First-principles data

tetragonal GeO2, Ag replacing Ge (Ag_{Ge}), charge -1, spin 1, about D2h symmetry, nucleus: Ge with 6 O at 1.82 to 1.92 Å, 3.46 Å from the atom with the most spin, mean of 4 alike by HSE06 (remark: the isotropic part lacks core polarization) -> smallest-magnitude principal value of the ⁷³Ge hyperfine tensor -0.64 MHz, germanium-73 hyperfine tensor eigenvalue with the middle absolute value -0.66 MHz, ⁷³Ge principal hyperfine coupling constant (largest in magnitude) -1.21 MHz
amorphous phase of Al2SiO5, reaction Si-O + H2 → Si-H + H-O of one molecule with one Si-O bond, at one 1.61 Å bond picked for a low product, with the attacked Si bonded to 4 O, and the leaving O to 1 Si and 1 Al at an angle of 113° to the bond by r2SCAN on r2SCAN+rVV10 geometries (remark: the same calculation in r2SCAN+rVV10 missed its lab check on reaction energies; a learned potential made the glass; other bonds change too; the search is unsure in glasses with a metal) -> overall reaction energy from the free gas molecule and guest-free glass to the product (negative if downhill) 0.56 eV
hydroxylated α-Al2O3(0001) with a bridging OH density of 15.3 nm⁻², band of the bend of OH bonded to two Al and Ru (mixed with the bend of OH bonded to two Al; the 3rd highest in wavenumber of 3 such; 2 modes per cell) at the reacting site after the step O-H* + RuCp2 → O-Ru(C5H5)* + CpH, 1.4 nm² cell by PBEsol (remark: such values missed their lab check in r2SCAN+rVV10; the product may have lower forms) -> harmonic vibrational frequency (intensity-weighted average) 853 cm-1
borosilicate glass with an atomic ratio B:Si = 4:15 (modeled as Si30B8O72), one H2O molecule, at one cell's lowest site, centred 2.08 Å from the nearest atom of the undisturbed glass, closest contact O to B 1.71 Å, at rest by r2SCAN+rVV10 (remark: the glass is a bond-switching model) -> highest harmonic normal-mode frequency of the gas species with the glass network fixed 3640 cm-1, rigid-host harmonic frequency ω of guest mode 2 (in descending order of frequency) 3530 cm-1, 3rd highest harmonic vibrational wavenumber of the guest in the rigid glass 1590 cm-1, 4th highest harmonic normal-mode frequency of the gas species with the glass network fixed 890 cm-1, 5th highest harmonic normal-mode frequency of the gas species with the glass network fixed 770 cm-1, 6th highest harmonic normal-mode frequency of the gas species with the glass network fixed 460 cm-1
Ru(Me-amd) adsorbed on Ru(10-15) precovered with 13.3 O per nm², 1.35 nm² cell, Me-amd: N,N'-dimethylacetamidinate by optB88-vdW//rev-vdW-DF2 (remark: the same calculation in rev-vdW-DF2 missed its lab check on clean surfaces; the layer rearranges into a higher form than its reference, and a lower one may exist; the search may have missed a lower arrangement of the layer; it binds differently on the clean surface) -> change in adsorption energy relative to the clean surface (positive = weaker binding) 1.62 eV
polar Pca2₁ phase of Hf0.5Zr0.5O2 with 6.25 cat.% Ce, (001) film at +3% biaxial strain, one quasi-random Hf15Zr15Ce2O64 cell, uniform polarization reversal with the polar and spacer layers swapping roles by r2SCAN+rVV10 (remark: this method missed its lab check; the path passes a structure below both polar states; real films switch at far lower fields) -> forward-switching intrinsic Ec, from the steepest gradient of the energy–polarization path 21.3 MV/cm, intrinsic coercive field from the maximum slope of the switching path, backward 31.9 MV/cm
In_Hf near the a-HfO2/a-In3GaZn2O8 interface, 1.2 Å into the amorphous HfO2 from interface 2, at a site bonded to 6 O by r2SCAN (remark: one site in one model; a metastable level in HSE06; involves a charge at which the stack's own anions bond to each other; the same calculation in HSE06 missed its lab check) -> (+1/0) charge transition level above the VBM of amorphous In3GaZn2O8 0.44 eV
hydroxylated monoclinic HfO2(-111), with 2.3 terminal OH and 2.3 bridging OH per nm², N atom (bonded to H and 2 C, and to Hf of the surface; donating an H bond to O) of intact adsorbed HNEt2, coverage 0.76 per nm² by r2SCAN+rVV10 -> interatomic distance between bonded N and H atoms 1.03 Å, interatomic distance between bonded N and C atoms 1.49 Å, N(adsorbate)-Hf(surface) bond distance 2.44 Å, H···O distance of the donated hydrogen bond 1.91 Å, height z (z = 0 at the top heavy atom of the adsorbate-free surface) 0.8 Å
AlP (F-43m) with C on 1.56% of the P sites (3.8×10²⁰ cm⁻³), periodic array of neutral dopants, at the undoped r2SCAN lattice, no spin-orbit coupling by TASK on r2SCAN geometries (remark: the same calculation in HSE06 missed its lab check) -> m_opt (pristine host, rigid-band model, equal hole density) 0.618 m_0, bare plasma frequency ωp of the pristine host under rigid-band p-type doping to the same carrier density 0.921 eV
SiCl(CH2)(CH3)2 + OH abstraction channel of the gas-phase O + SiCl(CH3)3 reaction by ωB97X-D3(BJ) -> triplet-path activation entropy from the free reactants (298 K, 1 bar) -110.3 J/(mol K), zero-point vibrational energy (ZPVE) contribution to the enthalpy of activation from the isolated reactants on the triplet surface -15.8 kJ mol⁻¹
clean InP(110) surface, reaction Zn(CH3)2(g) → ZnCH3* + CH3* (dissociative adsorption; ZnCH3 goes to the P atom and CH3 to the In atom) at two top atoms that face each other across a trough (bare In and bare P), 1.47 nm² cell by ωB97M-V//r2SCAN+rVV10 (remark: r2SCAN+rVV10 missed its lab check on barriers) -> energy barrier measured from the adsorbed state 0.30 eV, TS energy vs. separated reactants -0.66 eV, barrier for the reverse reaction 0.20 eV, max(Ej − Ei) over all states i and later states j of the reaction path 0.30 eV
amorphous oxide of Ga and Zn in the atomic ratio 1:2, Zn atom (bonded to 4 O at 1.92 to 2.21 Å), defect-free, quenched sample 3 by LAK on r2SCAN geometries (remark: such values missed their lab check; a learned potential made the glass) -> C_Q(⁶⁷Zn) 28.3 MHz
the gas-phase protolysis SiH2Cl2 + HBr → SiHBrCl2 + H2 by CCSD(T)//ωB97X-D3(BJ) -> molar reaction enthalpy ΔrH at T = 298 K -74.0 kJ mol⁻¹
H_i in the interface region of HfO2 on Ga-terminated GaAs(001), 0.1 Å into the amorphous HfO2 from interface 2, the lower cation-terminated (001) face of GaAs against HfO2, bonded to 1 O at charge +1, bonded to 1 Ga + 1 Hf at charge -1 by TASK (remark: one site in one model; shallow levels aren't counted) -> thermodynamically stable charge state for EF at the GaAs valence band maximum 1 e, favored charge state under n-type-limit conditions, EF = EC of GaAs -1 e
reaction Cu(dmap)2* → Cu(CH3N(CH3)CH2C(CH3)O)(dmap)* + H* on Al/Cu-terminated θ-CuAl2(101), dmap: 1-dimethylamino-2-propoxide by harmonic transition-state theory on rev-vdW-DF2 (remark: this method missed its lab check on barriers; the barrier may be far too high, as the path may not begin at the reactant's lowest pose; it probably has a faster way to split) -> log10 of the reaction probability per incident gas molecule at 300 °C 0.0
BeO, layered hexagonal, buckling suppressed by constraint, Mg dopant on 8.33% of cation sites, stress-free, one quasi-random Be44Mg4O48 cell by r2SCAN+rVV10 -> Be effective coordination number 3.0, mean Be bond length 1.566 Å, Mg effective coordination number 3.8, mean Mg bond length 1.892 Å, O effective coordination number 2.8, mean O bond length 1.570 Å